First-principles data

Compound	System	Method	min. Hf-Br distance (centre to ligand) [Å]	Largest Hf–Br separation between centre and ligand [Å]	min ∠Br-Hf-Br [deg]	Largest ∠Br–Hf–Br [deg]
gaseous HfBr4⁺	doublet, cation of: hafnium tetrabromide	ωB97X-D3(BJ)	2.409	2.530	71	116